Relaxed structures from a DFT study of these cases:
- an In vacancy with added 2 H near the interface of amorphous HfO2 on amorphous In2O3
- an In vacancy near the interface of amorphous HfO2 on amorphous In2O3

They can include metastable forms and reference structures, such as a clean host or a free molecule. Learned potentials proposed many of the starting structures, and made any amorphous part.

A periodic cell (H2Hf40In51O158, charge +3), relaxed in HSE06:
251
Lattice="11 0 0 0 11 0 0 0 26.2338" pbc="T T T"
O 10.862 9.496 0.022
Hf 7.732 8.121 0.234
Hf 5.59 5.471 0.294
O 9.523 7.173 0.301
O 5.78 9.469 0.318
O 10.978 4.518 0.372
In 1.79 5.625 0.502
O 3.876 6.4 0.502
O 1.03 0.842 0.594
In 9.812 0.235 0.651
O 7.713 0.871 0.759
O 2.695 3.644 1.008
O 2.71 9.678 1.124
In 4.206 8.277 1.27
In 5.714 0.342 1.428
In 0.727 2.889 1.43
O 3.774 1.27 1.629
O 6.519 7.114 1.565
O 8.651 9.367 1.681
In 10.762 8.319 1.876
O 9.886 1.957 1.955
In 7.923 2.854 2.016
O 1.488 7.136 2.042
O 5.591 4.604 2.081
In 2.107 0.164 2.459
O 6.108 2.026 2.645
In 4.213 3.091 2.677
O 0.912 4.655 2.892
O 0.294 10.09 3.086
O 8.235 4.697 3.153
O 1.312 1.924 3.341
O 4.29 7.531 3.291
In 6.427 6.048 3.364
In 7.545 9.306 3.376
O 5.672 10.251 3.36
In 10.164 5.396 3.626
In 2.416 6.432 3.71
O 10.002 7.468 3.698
In 10.264 1.509 4.012
O 8.243 2.026 4.088
O 3.457 4.554 4.125
O 7.147 7.65 4.464
O 2.782 10.575 4.547
In 6.377 1.034 4.614
O 4.373 2.099 4.648
In 1.572 3.607 4.625
In 4.292 9.054 4.758
O 10.387 3.482 4.962
In 0.882 9.606 5.034
O 7.986 10.487 5.005
In 8.133 3.802 5.23
O 2.328 8.014 5.223
O 6.3 5.142 5.286
O 1.197 5.61 5.491
In 8.958 7.627 5.576
O 10.799 0.496 5.724
O 9.169 5.596 5.728
In 4.755 3.804 5.815
In 3.311 0.957 6.123
O 6.714 2.607 6.195
O 5.293 10.994 6.315
O 1.919 2.626 6.417
O 10.447 8.892 6.445
O 4.781 8.179 6.624
In 9.109 10.578 6.703
In 10.734 4.827 6.88
In 6.03 6.517 6.896
In 2.511 6.668 6.876
O 4.136 5.368 7.124
O 7.647 8.068 7.168
O 4.276 2.466 7.508
In 0.477 1.645 7.561
O 2.058 10.979 7.59
O 9.939 3.111 7.794
In 5.909 9.559 7.822
In 6.145 1.545 7.872
O 1.488 5.032 8.132
O 7.628 10.968 8.201
O 10.334 0.112 8.397
O 1.592 7.664 8.412
In 2.983 3.711 8.547
O 6.987 5.615 8.51
In 0.581 9.411 8.523
O 9.78 5.886 8.62
In 8.231 7.34 9.095
O 4.962 0.134 9.186
O 1.628 2.183 9.42
O 6.314 8.399 9.443
In 2.884 0.423 9.55
O 6.66 2.531 9.627
In 9.285 3.897 9.594
In 0.608 6.255 9.6
O 9.82 8.783 9.647
In 6.161 4.554 10.035
In 8.961 10.953 9.975
O 4.145 4.217 10.138
O 1.699 9.928 10.25
O 9.621 1.894 10.682
O 10.97 4.55 10.663
In 5.516 1.33 10.898
O 3.61 7.244 11.146
O 7.999 4.255 11.235
O 8.079 7.225 11.219
In 5.644 7.848 11.241
In 0.634 2.635 11.289
O 3.579 1.225 11.394
O 0.594 7.145 11.515
O 5.87 5.825 11.706
In 2.154 8.575 11.714
In 9.754 8.31 11.808
O 8.624 10.066 11.785
In 3.81 5.312 11.974
O 2.08 4.183 12.22
O 6.901 0.999 12.28
In 8.37 2.505 12.398
In 7.798 5.819 12.731
In 0.246 5.334 12.758
O 10.204 3.505 12.961
O 4.8 3.628 13.029
O 0.733 9.784 12.955
O 1.24 1.703 13.135
In 3.193 2.408 13.089
O 5.845 8.674 13.11
In 7.239 10.17 13.34
O 9.677 6.654 13.43
O 3.245 9.071 13.391
O 10.515 9.374 13.598
H 9.581 0.467 13.78
O 9.316 1.364 14.017
O 4.009 6.036 14.144
O 7.281 3.266 14.156
In 2.205 10.564 14.358
O 3.735 0.993 14.53
Hf 0.088 2.63 14.624
O 0.94 4.53 14.648
O 6.849 5.855 14.56
Hf 4.414 8.047 14.684
Hf 5.519 4.217 14.795
O 1.107 7.137 14.85
O 8.399 8.922 14.831
H 10.83 10.679 14.973
O 6.883 0.256 15.155
Hf 10.143 7.908 15.195
O 0.467 0.311 15.339
O 1.165 8.456 15.456
Hf 2.485 5.473 15.57
Hf 7.89 2.095 15.707
O 9.557 3.414 15.746
O 3.516 3.758 15.738
O 5.964 8.297 15.846
O 3.608 9.771 15.98
Hf 4.836 0.534 16.192
O 5.864 2.545 16.242
O 9.192 6.378 16.275
O 3.337 7.199 16.327
Hf 7.08 6.797 16.427
O 0.948 2.361 16.542
O 9.139 0.713 16.614
Hf 8.033 9.993 16.568
O 5.662 5.293 16.666
O 10.01 9.195 16.873
Hf 9.309 4.618 17.326
O 1.87 5.019 17.415
Hf 2.327 8.581 17.364
Hf 0.087 0.768 17.481
O 6.193 10.642 17.478
O 3.616 1.102 17.63
O 7.946 3.115 17.571
Hf 2.549 3.06 17.666
O 7.723 8.3 17.731
O 1.404 10.326 17.927
Hf 6.191 3.957 18.025
O 0.738 7.459 18.085
O 7.596 5.564 18.234
O 4.361 3.393 18.538
O 10.634 4.418 18.73
O 8.481 10.286 18.823
O 1.474 1.644 18.941
Hf 10.023 8.556 18.88
O 10.043 1.56 19.061
O 3.215 9.005 19.132
Hf 6.549 9.623 19.152
Hf 1.229 5.8 19.341
Hf 2.916 0.118 19.421
O 5.815 7.805 19.406
O 2.11 3.842 19.643
O 3.152 6.216 19.628
O 9.016 7.185 19.89
O 4.943 10.669 19.945
O 6.087 4.439 20.08
Hf 0.211 2.919 20.16
Hf 7.122 6.366 20.226
O 10.506 9.901 20.271
Hf 8.918 0.557 20.444
Hf 4.066 3.642 20.527
Hf 4.018 7.641 20.53
O 7.192 1.765 20.624
O 0.437 7.44 20.565
O 3.657 1.663 20.775
O 7.18 10.214 21.065
O 0.266 4.893 21.151
O 1.929 10.707 21.216
O 8.413 5.097 21.277
O 9.573 2.44 21.363
O 5.455 6.62 21.512
Hf 5.618 0.744 21.557
Hf 9.882 6.504 21.836
Hf 0.835 9.064 21.753
Hf 7.426 3.461 21.855
O 1.087 2.438 21.988
O 3.181 4.676 21.985
O 7.785 7.543 22.013
O 2.755 8.056 22.036
O 5.349 2.825 22.148
O 9.306 0.084 22.385
O 9.997 8.485 22.639
Hf 2.469 1.053 22.833
O 4.242 10.914 22.754
Hf 8.03 9.522 22.897
Hf 1.31 4.426 22.999
O 0.687 6.457 23.128
O 6.438 4.766 23.195
Hf 10.218 1.743 23.299
Hf 6.434 6.794 23.382
O 6.765 0.299 23.53
O 8.199 2.756 23.534
Hf 4.422 4.364 23.619
O 6.137 8.823 23.642
O 0.815 0.565 23.832
O 2.985 2.795 23.826
O 1.136 9.012 23.837
O 9.281 6.23 23.912
O 10.753 3.616 23.973
O 4.527 6.407 23.971
Hf 2.593 7.29 24.009
O 2.472 5.199 24.498
Hf 5.01 10.293 24.556
Hf 10.455 7.847 24.692
O 8.572 8.977 24.798
O 3.135 0.426 24.887
O 9.349 1.097 25.039
O 3.495 8.894 24.955
Hf 7.419 1.736 25.114
In 9.409 4.665 25.287
O 6.898 6.554 25.384
O 4.975 3.849 25.505
Hf 1.744 10.115 25.549
O 5.479 1.098 25.612
O 1.241 7.307 25.591
In 3.544 2.228 25.893
O 7.843 3.582 26.199

A periodic cell (H2Hf40In51O158, charge +3), relaxed in HSE06:
251
Lattice="11 0 0 0 11 0 0 0 26.2338" pbc="T T T"
O 10.879 9.504 0.031
Hf 7.721 8.129 0.242
Hf 5.595 5.5 0.344
O 9.523 7.16 0.292
O 5.794 9.459 0.305
O 10.993 4.566 0.455
O 3.893 6.45 0.521
In 9.826 0.238 0.645
O 1.054 0.854 0.584
In 1.811 5.682 0.588
O 7.735 0.878 0.76
O 2.721 3.683 1.007
O 2.755 9.712 1.113
In 5.732 0.351 1.413
In 0.777 2.898 1.416
In 4.226 8.3 1.371
O 3.796 1.298 1.62
O 6.547 7.116 1.62
O 8.677 9.35 1.675
O 9.924 1.977 1.916
In 10.77 8.327 1.891
In 7.952 2.842 2.037
O 5.588 4.618 2.123
O 1.556 7.237 2.084
In 2.133 0.174 2.457
O 6.127 2.032 2.65
In 4.221 3.086 2.71
O 1.03 4.768 2.943
O 0.26 10.147 3.076
O 8.251 4.66 3.173
O 1.381 1.971 3.307
In 7.518 9.232 3.335
O 5.679 10.218 3.265
In 6.477 5.979 3.44
O 4.28 7.536 3.364
In 10.18 5.342 3.613
O 10.082 7.434 3.723
In 2.398 6.446 3.797
In 10.326 1.476 3.943
O 8.288 1.968 4.09
O 3.523 4.518 4.193
O 7.213 7.597 4.455
O 2.742 10.555 4.492
In 6.389 0.961 4.564
O 4.406 2.025 4.666
In 1.601 3.623 4.673
O 10.445 3.448 4.836
In 4.284 9.044 4.838
In 0.87 9.581 5.011
O 7.948 10.423 4.96
In 8.24 3.692 5.316
O 2.308 8.038 5.31
O 6.39 5.053 5.399
O 1.339 5.598 5.617
In 8.999 7.55 5.585
O 10.825 0.49 5.682
O 9.252 5.521 5.715
In 4.813 3.721 5.831
In 3.281 0.882 6.087
O 5.175 10.689 6.144
O 6.743 2.454 6.197
O 1.943 2.584 6.441
O 10.441 8.889 6.455
O 4.703 7.896 6.637
In 9.121 10.589 6.602
In 10.804 4.953 6.999
In 2.667 6.721 7.014
In 6.079 6.317 7.135
O 7.647 7.856 7.15
O 4.227 5.188 7.286
In 0.453 1.626 7.536
O 4.285 2.295 7.523
O 9.873 3.125 7.623
O 2.019 10.924 7.573
In 6.124 1.38 7.839
In 5.891 9.323 7.751
O 7.556 10.79 8.033
O 1.598 5.014 8.195
O 10.276 0.097 8.34
O 10.122 6.395 8.406
In 3.039 3.631 8.535
In 0.495 9.311 8.518
O 7.315 5.135 8.626
O 1.751 7.689 8.629
In 8.315 7.166 9.049
O 4.95 10.861 9.001
O 6.122 7.754 9.132
O 1.636 2.158 9.422
In 8.857 3.556 9.409
In 2.885 0.374 9.472
O 6.779 2.293 9.612
O 9.678 8.916 9.738
In 0.751 6.074 9.757
In 8.816 10.87 9.87
O 4.101 4.046 10.246
In 6.085 4.368 10.151
O 10.502 4.442 10.298
O 1.503 10.066 10.301
O 9.466 1.743 10.686
In 5.876 0.639 10.799
O 7.203 9.987 11.009
In 0.506 2.84 11.142
O 3.749 7.37 11.138
O 8.012 7.184 11.175
In 5.827 7.908 11.159
O 3.88 0.859 11.26
O 7.858 4.159 11.312
O 0.548 7.319 11.518
In 2.237 8.615 11.485
O 1.742 4.866 11.565
O 5.815 5.828 11.684
In 9.69 8.224 11.732
In 3.738 5.404 11.949
In 8.326 2.497 12.423
O 6.79 1.098 12.575
In 7.713 5.743 12.723
In 3.472 2.074 12.817
In 0.188 5.504 12.825
O 1.399 2.006 12.916
O 10.22 3.608 12.889
O 9.335 9.968 12.857
O 4.522 3.738 13.114
O 5.683 8.72 13.116
O 9.584 6.752 13.398
O 2.874 9.088 13.387
In 7.155 10.149 13.364
H 9.465 0.578 13.742
O 10.385 9.553 13.78
O 9.359 1.498 14.021
O 3.916 6.107 14.125
O 7.25 3.388 14.187
O 3.835 0.963 14.51
Hf 0.174 2.7 14.531
O 1.056 4.565 14.502
O 6.756 5.939 14.517
Hf 4.315 8.085 14.622
In 2.268 10.585 14.578
H 10.889 10.785 14.716
Hf 5.459 4.278 14.819
O 1.01 7.15 14.899
O 8.16 8.72 15.053
O 6.96 0.282 15.207
O 0.498 0.432 15.155
Hf 10.045 7.962 15.243
O 1.076 8.495 15.455
Hf 2.462 5.527 15.598
Hf 7.933 2.173 15.68
O 9.643 3.481 15.719
O 3.539 3.855 15.859
O 5.742 8.264 15.899
O 3.593 9.801 16.005
Hf 4.905 0.617 16.238
O 5.868 2.564 16.24
O 9.194 6.399 16.272
O 3.253 7.247 16.322
Hf 7.059 6.92 16.37
O 1.008 2.404 16.475
O 9.192 0.784 16.593
Hf 8.049 10.072 16.638
O 5.685 5.336 16.65
O 9.985 9.237 16.9
Hf 9.317 4.667 17.325
Hf 0.103 0.864 17.448
O 1.775 5.057 17.417
Hf 2.293 8.608 17.404
O 7.958 3.167 17.529
O 6.196 10.7 17.516
O 3.631 1.149 17.631
Hf 2.564 3.133 17.675
O 7.64 8.364 17.751
O 1.395 10.392 17.844
Hf 6.206 4.018 18.023
O 0.71 7.51 18.114
O 7.599 5.615 18.231
O 4.376 3.445 18.551
O 10.608 4.451 18.761
O 8.483 10.334 18.832
O 1.483 1.7 18.924
Hf 10.034 8.606 18.921
O 10.066 1.59 19.055
O 3.179 9.063 19.154
Hf 6.543 9.654 19.185
Hf 2.922 0.172 19.433
Hf 1.206 5.838 19.368
O 5.793 7.852 19.443
O 3.125 6.29 19.601
O 2.118 3.896 19.652
O 9.005 7.243 19.897
O 4.939 10.707 19.962
O 6.099 4.477 20.08
Hf 0.221 2.958 20.17
Hf 7.12 6.404 20.227
O 10.518 9.954 20.292
Hf 8.93 0.601 20.456
Hf 4.083 3.674 20.544
O 7.202 1.801 20.628
O 0.423 7.487 20.586
Hf 4.008 7.675 20.551
O 3.654 1.702 20.78
O 7.193 10.248 21.074
O 0.269 4.931 21.166
O 1.932 10.75 21.219
O 8.415 5.137 21.278
O 9.587 2.474 21.363
O 5.447 6.641 21.518
Hf 5.635 0.775 21.581
Hf 0.84 9.107 21.782
Hf 7.432 3.5 21.864
Hf 9.875 6.542 21.86
O 1.093 2.482 22.002
O 3.188 4.712 21.987
O 7.785 7.573 22.023
O 5.358 2.855 22.149
O 2.743 8.091 22.05
O 9.312 0.123 22.393
O 9.996 8.521 22.655
Hf 2.482 1.091 22.844
O 4.247 10.945 22.757
Hf 8.038 9.556 22.915
Hf 1.315 4.46 23.021
O 0.684 6.486 23.146
O 6.439 4.797 23.196
Hf 10.228 1.782 23.309
Hf 6.434 6.822 23.392
O 6.771 0.329 23.523
O 8.207 2.774 23.529
Hf 4.421 4.408 23.638
O 6.143 8.853 23.638
O 0.823 0.591 23.825
O 2.999 2.831 23.833
O 9.28 6.254 23.922
O 1.131 9.035 23.858
O 10.765 3.65 24.016
O 4.525 6.45 23.967
Hf 2.591 7.315 24.031
O 2.487 5.227 24.504
Hf 5.014 10.309 24.564
Hf 10.46 7.873 24.712
O 8.573 8.999 24.814
O 3.147 0.466 24.888
O 3.491 8.936 24.931
O 9.361 1.114 25.036
Hf 7.44 1.771 25.124
In 9.439 4.729 25.348
O 6.885 6.57 25.4
O 5 3.89 25.517
O 5.5 1.12 25.611
O 1.244 7.313 25.613
Hf 1.764 10.147 25.559
In 3.577 2.262 25.9
O 7.877 3.595 26.213

A periodic cell (H2Hf40In51O158, net moment 1 μB), relaxed in HSE06:
251
Lattice="11 0 0 0 11 0 0 0 26.2338" pbc="T T T"
O 10.889 9.496 0.033
Hf 7.723 8.127 0.242
Hf 5.547 5.532 0.345
O 9.524 7.165 0.295
O 5.808 9.468 0.275
O 0.004 4.544 0.413
O 3.854 6.484 0.532
In 9.847 0.237 0.624
O 1.067 0.849 0.571
In 1.784 5.694 0.625
O 7.753 0.846 0.733
O 2.724 3.68 0.995
O 2.767 9.706 1.108
In 5.747 0.359 1.389
In 0.778 2.898 1.425
In 4.273 8.323 1.407
O 3.799 1.292 1.601
O 6.491 7.156 1.632
O 8.661 9.326 1.699
O 9.922 1.956 1.905
In 10.725 8.338 1.928
In 7.967 2.857 2.038
O 5.57 4.638 2.116
O 1.496 7.244 2.103
In 2.128 0.161 2.456
O 6.132 2.041 2.616
In 4.212 3.089 2.697
O 1.026 4.758 2.903
O 8.304 4.726 2.974
O 0.228 10.171 3.099
O 5.675 10.223 3.225
O 1.376 1.956 3.295
In 6.59 5.912 3.435
O 4.2 7.597 3.381
In 7.499 9.22 3.369
In 10.174 5.322 3.622
O 10.053 7.425 3.749
In 2.362 6.468 3.812
In 10.301 1.432 3.932
O 8.27 2.019 4.094
O 3.498 4.526 4.176
O 7.207 7.569 4.465
O 2.693 10.571 4.498
In 6.364 0.97 4.552
O 4.38 2.034 4.635
In 1.587 3.616 4.665
O 10.449 3.417 4.756
In 4.228 9.065 4.875
O 7.926 10.454 4.96
In 0.821 9.611 5.072
O 2.245 8.051 5.324
O 6.436 5.015 5.405
In 8.343 3.561 5.549
O 1.291 5.586 5.587
In 8.98 7.504 5.634
O 10.714 0.467 5.703
O 9.257 5.475 5.685
In 4.815 3.738 5.804
In 3.236 0.894 6.104
O 5.122 10.703 6.119
O 6.711 2.395 6.205
O 1.841 2.548 6.429
O 10.375 8.88 6.468
O 4.66 7.925 6.635
In 9.015 10.536 6.692
In 10.781 4.946 7.044
In 2.629 6.719 7.015
In 6.036 6.329 7.145
O 4.191 5.21 7.226
O 7.617 7.846 7.176
O 4.24 2.349 7.446
O 9.667 3.102 7.429
In 0.363 1.557 7.538
O 1.927 10.893 7.542
In 6.031 1.343 7.828
In 5.793 9.309 7.855
O 7.438 10.752 8.077
O 1.582 5.007 8.164
O 10.171 0.067 8.41
O 10.085 6.414 8.367
In 2.973 3.584 8.532
O 7.285 5.115 8.598
O 1.68 7.656 8.586
In 0.365 9.226 8.586
O 4.758 10.903 8.924
In 8.27 7.144 9.091
O 5.973 7.62 9.094
In 8.726 3.467 9.343
O 1.551 2.119 9.361
In 2.718 0.295 9.51
O 6.634 2.35 9.563
O 9.57 8.835 9.711
In 0.702 6.023 9.768
O 10.491 4.284 9.993
In 6.029 4.43 10.149
In 8.717 10.764 10.105
O 4.038 4.141 10.187
O 1.412 9.953 10.356
O 9.326 1.776 10.607
In 5.69 0.713 10.758
O 6.732 9.915 10.802
In 0.404 2.833 11.123
O 3.726 0.968 11.228
O 7.92 7.256 11.185
In 5.692 7.96 11.152
O 7.814 4.205 11.283
O 3.594 7.425 11.268
O 1.651 4.816 11.535
O 0.429 7.201 11.465
O 5.728 5.857 11.696
In 9.643 8.272 11.835
In 1.994 8.59 11.773
In 3.649 5.409 11.943
O 9.047 10.251 12.208
In 8.279 2.523 12.392
O 6.732 1.13 12.455
In 7.659 5.794 12.703
O 1.246 1.82 12.787
O 10.202 3.597 12.845
In 3.289 2.079 12.881
In 0.211 5.471 12.99
O 4.42 3.721 13.111
O 5.72 8.702 13.174
H 10.6 9.945 13.229
In 7.186 10.187 13.2
O 9.482 6.713 13.387
O 0.079 9.115 13.383
O 2.929 9.076 13.545
H 9.412 0.56 13.715
O 9.274 1.479 13.983
O 7.168 3.387 14.149
O 3.962 6.091 14.175
O 1.356 4.16 14.36
O 3.724 0.948 14.539
Hf 0.173 2.562 14.525
O 6.757 5.936 14.551
O 0.822 6.652 14.668
Hf 4.396 8.102 14.675
In 2.115 10.516 14.711
Hf 5.386 4.302 14.804
O 8.484 8.992 14.793
O 6.913 0.31 15.133
Hf 10.27 7.934 15.114
O 0.515 0.597 15.234
Hf 2.373 5.54 15.511
Hf 7.904 2.181 15.628
O 9.626 3.51 15.618
O 1.026 8.876 15.809
O 3.557 3.885 15.908
O 5.926 8.284 15.909
O 3.688 9.796 16.069
Hf 4.884 0.592 16.185
O 5.873 2.584 16.256
O 9.241 6.439 16.25
O 3.188 7.279 16.274
Hf 7.12 6.832 16.394
Hf 8.082 10.069 16.484
O 9.146 0.799 16.583
O 0.887 2.551 16.613
O 5.689 5.343 16.68
O 10.073 9.281 16.846
Hf 9.39 4.656 17.248
Hf 0.127 0.839 17.355
O 1.747 5.114 17.385
O 6.233 10.669 17.44
O 8.004 3.192 17.484
Hf 2.327 8.605 17.469
O 3.641 1.178 17.607
Hf 2.566 3.179 17.635
O 7.819 8.363 17.709
O 1.472 10.427 17.931
Hf 6.23 3.99 17.995
O 7.641 5.605 18.213
O 0.701 7.546 18.18
O 4.399 3.44 18.563
O 10.606 4.466 18.771
Hf 9.953 8.616 18.832
O 8.503 10.353 18.8
O 1.519 1.716 18.944
O 10.094 1.573 19.032
Hf 6.581 9.675 19.114
O 3.24 9.094 19.219
Hf 2.936 0.208 19.394
Hf 1.204 5.85 19.364
O 5.853 7.855 19.409
O 2.141 3.933 19.637
O 3.133 6.344 19.562
O 9.052 7.207 19.893
O 5.005 10.779 19.892
Hf 0.246 2.947 20.125
O 6.141 4.463 20.073
Hf 7.159 6.39 20.201
O 10.497 9.896 20.271
Hf 8.973 0.586 20.419
Hf 4.104 3.663 20.53
Hf 4.043 7.681 20.55
O 7.237 1.79 20.612
O 0.484 7.433 20.668
O 3.66 1.706 20.805
O 7.211 10.231 21.05
O 0.286 4.914 21.178
O 1.937 10.745 21.215
O 9.616 2.463 21.342
O 8.436 5.131 21.286
Hf 5.665 0.767 21.546
O 5.491 6.636 21.507
Hf 7.457 3.486 21.838
Hf 0.848 9.099 21.76
Hf 9.905 6.53 21.854
O 1.113 2.472 21.989
O 3.217 4.718 21.976
O 7.817 7.571 22.011
O 5.394 2.843 22.135
O 2.779 8.068 22.062
O 9.341 0.107 22.372
O 10.016 8.511 22.665
O 4.278 10.928 22.73
Hf 2.504 1.073 22.813
Hf 8.057 9.546 22.889
Hf 1.334 4.444 23.006
O 6.464 4.779 23.198
O 0.67 6.452 23.195
Hf 10.256 1.768 23.274
Hf 6.484 6.8 23.385
O 6.8 0.304 23.513
O 8.231 2.753 23.504
Hf 4.443 4.404 23.629
O 6.158 8.832 23.62
O 0.847 0.579 23.81
O 3.027 2.818 23.817
O 9.252 6.248 23.925
O 1.147 9.015 23.853
O 10.781 3.633 23.996
O 4.565 6.441 23.977
Hf 2.612 7.3 24.033
O 2.518 5.217 24.483
Hf 5.035 10.296 24.542
Hf 10.471 7.855 24.714
O 8.571 8.986 24.809
O 3.166 0.449 24.871
O 3.509 8.929 24.918
O 9.392 1.096 25.01
Hf 7.469 1.746 25.102
In 9.441 4.696 25.318
O 6.884 6.561 25.419
O 4.995 3.905 25.524
Hf 1.782 10.13 25.548
O 5.514 1.124 25.583
O 1.26 7.309 25.616
In 3.581 2.255 25.884
O 7.907 3.545 26.179

A periodic cell (H2Hf40In51O158, net moment 1 μB), relaxed in HSE06:
251
Lattice="11 0 0 0 11 0 0 0 26.2338" pbc="T T T"
O 10.898 9.511 0.045
Hf 5.476 5.584 0.315
O 9.511 7.204 0.33
Hf 7.714 8.164 0.258
O 5.802 9.506 0.254
O 10.989 4.558 0.404
In 9.833 0.245 0.613
O 1.073 0.865 0.553
O 3.801 6.545 0.582
O 7.745 0.86 0.717
In 1.735 5.74 0.746
O 2.718 3.714 0.977
O 2.79 9.733 1.1
In 5.741 0.397 1.371
In 0.775 2.904 1.392
In 4.311 8.372 1.479
O 3.796 1.329 1.577
O 6.447 7.234 1.65
O 8.664 9.37 1.705
O 9.922 1.968 1.877
In 7.974 2.889 2.023
In 10.71 8.392 1.965
O 5.562 4.694 2.081
O 1.491 7.327 2.179
In 2.146 0.184 2.45
O 6.128 2.092 2.587
In 4.201 3.15 2.655
O 1.026 4.804 2.852
O 8.291 4.753 2.987
O 0.24 10.208 3.125
O 5.69 10.246 3.18
O 1.381 1.984 3.27
In 6.58 5.962 3.421
In 7.504 9.239 3.379
O 4.232 7.663 3.457
In 10.177 5.351 3.61
O 10.012 7.441 3.748
In 10.311 1.438 3.903
In 2.398 6.54 3.86
O 8.282 2.033 4.055
O 3.488 4.618 4.146
In 6.356 1.018 4.501
O 7.207 7.601 4.5
O 2.721 10.583 4.474
O 4.33 2.141 4.565
In 1.598 3.658 4.623
O 10.46 3.443 4.703
O 7.949 10.495 4.931
In 4.3 9.129 4.972
In 0.877 9.654 5.109
O 6.43 5.075 5.381
O 2.306 8.088 5.405
In 8.348 3.58 5.502
O 1.271 5.616 5.571
O 10.722 0.479 5.68
O 9.265 5.474 5.699
In 8.988 7.502 5.654
In 4.818 3.795 5.766
In 3.238 0.963 6.037
O 5.149 10.894 6.009
O 6.701 2.458 6.147
O 1.826 2.586 6.399
O 10.403 8.873 6.456
O 4.774 8.075 6.75
In 9.037 10.532 6.652
In 10.796 4.901 7.036
In 2.624 6.716 7.036
In 6.049 6.366 7.113
O 4.203 5.27 7.186
O 7.668 7.833 7.253
O 4.253 2.397 7.389
O 9.69 3.043 7.368
In 0.378 1.525 7.499
O 1.941 10.896 7.456
In 6.008 1.294 7.699
O 7.474 10.766 8.034
O 1.613 4.991 8.14
In 5.938 9.223 8.177
O 10.15 6.418 8.342
O 10.206 0.004 8.389
In 2.981 3.556 8.506
O 7.365 5.012 8.555
O 1.716 7.637 8.627
In 0.334 9.143 8.582
O 4.726 10.891 8.815
In 8.311 6.999 9.114
O 5.995 7.344 9.148
O 1.583 2.067 9.321
In 8.727 3.362 9.275
In 2.708 0.217 9.447
O 6.621 2.278 9.485
O 9.566 8.767 9.721
In 0.729 5.98 9.756
O 10.51 4.215 9.871
In 8.706 10.692 10.035
In 6.063 4.389 10.088
O 4.072 4.088 10.155
O 1.425 9.889 10.348
O 6.638 9.737 10.421
O 9.323 1.682 10.546
In 5.706 0.618 10.641
In 0.429 2.779 11.03
O 3.753 0.847 11.177
O 7.841 4.116 11.238
O 7.96 7.155 11.211
In 5.732 7.829 11.2
O 3.626 7.347 11.291
O 1.66 4.761 11.479
O 0.452 7.159 11.459
O 5.758 5.734 11.735
In 9.667 8.222 11.835
In 2.038 8.545 11.785
In 3.666 5.319 11.907
O 8.945 10.148 12.167
O 6.761 0.957 12.336
In 8.278 2.414 12.325
O 1.293 1.771 12.715
O 10.246 3.505 12.69
In 7.714 5.666 12.697
In 3.35 1.944 12.83
In 0.222 5.399 12.929
O 4.31 3.679 13.151
O 5.769 8.657 13.19
H 10.654 9.939 13.284
In 7.2 10.137 13.327
H 9.388 0.438 13.449
O 9.531 6.665 13.405
O 0.108 9.095 13.39
O 2.978 8.997 13.569
O 9.329 1.32 13.861
O 7.077 3.257 14.018
O 4.044 6.053 14.232
Hf 0.197 2.441 14.392
O 1.269 4.133 14.391
O 3.79 0.881 14.525
O 0.918 6.667 14.522
O 6.888 5.807 14.562
Hf 5.413 4.283 14.787
Hf 4.462 8.058 14.767
In 2.206 10.389 14.815
O 8.598 8.964 14.875
O 6.937 0.292 15.129
Hf 10.337 7.842 15.089
O 9.597 3.452 15.203
O 0.734 0.646 15.335
Hf 2.377 5.532 15.453
Hf 7.946 2.245 15.578
O 3.495 3.882 15.943
O 6.03 8.119 15.944
O 1.039 8.797 15.921
O 3.815 9.745 16.087
Hf 4.92 0.593 16.185
O 5.97 2.568 16.314
O 9.47 6.312 16.265
O 3.145 7.25 16.305
Hf 7.277 6.704 16.439
Hf 8.128 10.098 16.523
O 9.125 0.887 16.579
O 5.723 5.26 16.611
O 0.537 2.697 16.701
Hf 10.158 4.412 16.879
O 10.202 9.611 16.981
O 1.351 5.099 17.206
O 8.227 3.537 17.251
Hf 0.088 0.701 17.376
O 6.232 10.601 17.399
O 3.604 1.251 17.542
Hf 2.559 3.154 17.633
O 7.994 8.336 17.671
Hf 2.297 8.436 17.666
Hf 6.36 4.026 17.999
O 1.565 10.361 17.985
O 0.538 7.541 18.209
O 7.32 5.816 18.331
O 4.407 3.546 18.516
Hf 9.856 8.626 18.849
O 8.42 10.387 18.816
O 1.516 1.721 18.885
O 10.499 4.42 18.864
O 10.11 1.494 19.058
O 2.906 6.628 19.237
Hf 6.51 9.725 19.151
O 3.347 9.162 19.278
Hf 2.94 0.218 19.392
Hf 1.03 5.849 19.386
O 2.131 4.014 19.539
O 5.822 7.928 19.506
O 5.039 10.944 19.836
O 9.012 7.219 19.968
Hf 0.217 2.927 20.105
O 6.168 4.386 20.128
Hf 7.111 6.395 20.251
O 10.431 9.886 20.302
Hf 8.951 0.58 20.448
Hf 4.135 3.637 20.503
Hf 3.97 7.634 20.529
O 7.236 1.801 20.616
O 0.463 7.431 20.716
O 3.605 1.735 20.81
O 7.173 10.242 21.081
O 0.272 4.92 21.189
O 1.912 10.745 21.188
O 9.606 2.458 21.336
O 8.422 5.147 21.334
O 5.407 6.602 21.518
Hf 5.675 0.788 21.583
Hf 7.446 3.499 21.839
Hf 0.81 9.112 21.782
O 3.226 4.755 21.884
Hf 9.865 6.547 21.897
O 1.106 2.484 21.963
O 7.775 7.593 22.068
O 2.752 8.051 22.053
O 5.381 2.831 22.157
O 9.315 0.113 22.397
O 9.989 8.523 22.698
O 4.259 10.922 22.705
Hf 2.494 1.083 22.787
Hf 8.033 9.55 22.917
Hf 1.325 4.447 22.984
O 6.444 4.794 23.201
O 0.639 6.451 23.221
Hf 10.247 1.773 23.27
Hf 6.454 6.811 23.419
O 6.78 0.322 23.515
O 8.233 2.771 23.51
Hf 4.418 4.426 23.6
O 6.136 8.847 23.643
O 0.836 0.572 23.773
O 3.007 2.842 23.776
O 1.129 9.008 23.872
O 10.785 3.637 23.985
O 9.225 6.266 23.962
O 4.556 6.458 24.04
Hf 2.583 7.302 24.056
O 2.529 5.224 24.417
Hf 5.013 10.31 24.548
Hf 10.458 7.861 24.749
O 3.152 0.48 24.848
O 8.563 9.02 24.836
O 3.487 8.954 24.901
O 9.39 1.111 25.006
Hf 7.461 1.763 25.1
In 9.437 4.683 25.302
O 6.87 6.591 25.444
O 4.966 3.94 25.503
O 5.498 1.16 25.566
O 1.244 7.288 25.644
Hf 1.785 10.151 25.551
In 3.572 2.283 25.863
O 7.906 3.549 26.172
